formula, functional, nearest-neighbour distance to Au at the saddle point for the most facile hop [angstrom], height above the topmost atom of the clean surface at the saddle point of the lowest-barrier hop [angstrom], Bader charge at the saddle point for the most favorable hop [e], Hirshfeld spin moment (absolute value) of the diffusing adatom at the top of the lowest hopping barrier [Bohr magnetons]
a single Mn adatom on Au(111) under 1.5% of biaxial compression, r2SCAN+rVV10, 2.53, 1.91, 0.86, 4.88